Computed values

Crystal; Space group; Method; Result
Pb2PtF8; C2/m; r2SCAN; "hole mass (at 7° from [10−1]) 1.5 m_e; hole mass (along b) 2.2 m_e; hole mass (at 23° from the normal to the ab plane) 3.1 m_e"
CoPa₂SnO₈; Cmmm, #65; r²SCAN+U; "hole mass (along b) 3.0 m_e; hole mass (along c) 13 m_e; hole mass (along a) 15 m_e"
Pm₂GeI₂; P3̄m1, #164; r²SCAN+rVV10; "hole mass (in the ab plane) 0.72 m_e; hole mass (along c) 7.6 m_e"
germylpotassium; P2₁/m, #11; r2SCAN; "hole mass (along [10−1]) 0.72 m_e; hole mass (at 21° from [101]) 1.9 m_e; hole mass (along b) 2.2 m_e"
Li₃Sm₂DyS₆; C2/m, #12; r2SCAN; "hole mass (normal to the ab plane) 0.45 m_e; hole mass (along b) 2.3 m_e; hole mass (along a) 2.3 m_e"
KAgBeF₅; C2/c, #15; r2SCAN; "hole mass (at 10° from a) 4.8 m_e; hole mass (along b) 4.8 m_e; hole mass (at 10° from the normal to the ab plane) 8.3 m_e"
C3H9N9O2; P21; r²SCAN+rVV10; hole mass (along a) 6.6 m_e
RbK2HoV2O8; P-3m1; r2SCAN; "hole mass (in the ab plane) 3.5 m_e; hole mass (along c) 3.6 m_e"
Tl₂GeI₂Cl₂; I4/mmm, #139; r²SCAN+rVV10; "hole mass (in the ab plane) 0.13 m_e; hole mass (along c) 2.8 m_e"
Cs₂CaMgBi₂; P4̄m2, #115; r²SCAN+rVV10; "hole mass (in the ab plane) 0.90 m_e; hole mass (along c) 3.4 m_e"
euclase (BeAlSiO₄(OH)); -; r2SCAN; "hole mass (at 18° from a) 1.3 m_e; hole mass (at 18° from the normal to the ab plane) 14 m_e; hole mass (along b) 19 m_e"
molybdic oxide; R3c, #161; r2SCAN; "hole mass (in the ab plane) 3.2 m_e; hole mass (along c) 3.4 m_e"
C40H28CuN2O6; P-1; r²SCAN+rVV10; hole mass (at 8° from a) 28 m_e
Rb₃MgHg₂F₉; P3̄m1, #164; r2SCAN; "hole mass (in the ab plane) 4.1 m_e; hole mass (along c) 8.0 m_e"
Ba2MgGe2O7; P-421m; r2SCAN; "hole mass (in the ab plane) 16 m_e; hole mass (along c) 6.8 m_e"
Cs3YNp2Se6; C2/m; r²SCAN+rVV10; "hole mass (at 11° from a) 0.60 m_e; hole mass (at 11° from the normal to the ab plane) 3.8 m_e; hole mass (along b) 4.3 m_e"
Ni₂FeNbO₆; R3, #146; r²SCAN+U; "hole mass (in the ab plane) 4.3 m_e; hole mass (along c) 41 m_e"
TaVO₅; Pnma, #62; r2SCAN; "hole mass (along b) 1.2 m_e; hole mass (along c) 5.2 m_e; hole mass (along a) 21 m_e"
palladium(II) sulfite; P2₁/m, #11; r²SCAN+rVV10; "hole mass (at 18° from c) 0.85 m_e; hole mass (along b) 1.7 m_e; hole mass (at 18° from the normal to the bc plane) 4.5 m_e"
SrZnSnSe₄; Ama2, #40; r²SCAN+rVV10; "hole mass (along a) 0.64 m_e; hole mass (along c) 1.1 m_e; hole mass (along b) 2.6 m_e"
Hf₂O(AsO₄)₂; C2/m, #12; r2SCAN; "hole mass (along b) 1.9 m_e; hole mass (at 10° from c) 7.0 m_e; hole mass (at 10° from the normal to the bc plane) 17 m_e"
C₁₂H₁₂CoO₆; P2₁/c, #14; r²SCAN+rVV10; "hole mass (along b) 7.8 m_e; hole mass (at 4° from c) 8.5 m_e"
NaZnGaBr₄; P2₁/m, #11; r²SCAN+rVV10; "hole mass (at 7° from c) 0.65 m_e; hole mass (at 7° from the normal to the bc plane) 1.3 m_e; hole mass (along b) 2.0 m_e"
CaMnIn₂Cl₆; R3̄, #148; r²SCAN+U+rVV10; "hole mass (in the ab plane) 3.6 m_e; hole mass (along c) 1.2 m_e"
SnGeOF₂; C2/m, #12; r²SCAN+rVV10; "hole mass (at 8° from c) 0.99 m_e; hole mass (along b) 1.5 m_e; hole mass (at 8° from the normal to the bc plane) 3.0 m_e"
PtGeSe; Pca2₁, #29; r2SCAN; "hole mass (along b) 0.25 m_e; hole mass (along a) 0.32 m_e; hole mass (along c) 0.60 m_e"
K2USnSe4; P2/m; r²SCAN+rVV10; hole mass (along b) 0.64 m_e
In2Se5; C2/m; r²SCAN+rVV10; "hole mass (along b) 0.69 m_e; hole mass (at 5° from the normal to the ab plane) 1.4 m_e; hole mass (at 5° from a) 2.6 m_e"
Cs₃PO₃S; P2₁/m, #11; r2SCAN; "hole mass (along b) 6.3 m_e; hole mass (at 7° from a) 11 m_e; hole mass (at 7° from the normal to the ab plane) 34 m_e"
Sc₂MoO₆; P4₂/mnm, #136; r2SCAN; "hole mass (in the ab plane) 2.0 m_e; hole mass (along c) 2.5 m_e"
SrSn₃I₈; R3̄m, #166; r²SCAN+rVV10; "hole mass (in the ab plane) 1.0 m_e; hole mass (along c) 1.0 m_e"
BaS3; P21212; r²SCAN+rVV10; "hole mass (along b) 1.5 m_e; hole mass (along c) 1.7 m_e; hole mass (along a) 4.0 m_e"